{"formula": "FrSrF3", "sg": "Pm-3m", "case": "neutral F vacancy, 35-atom cell, from the pure elements", "xc": "r²SCAN", "defect formation energy [eV]": 6.52}
{"formula": "Ti3GaC", "sg": "C2/m", "case": "Mg substituting for Ti (next to 1 C), 1 in 18", "xc": "r²SCAN", "density of states within about 0.4 eV of the Fermi level [states/eV per atom]": 0.663}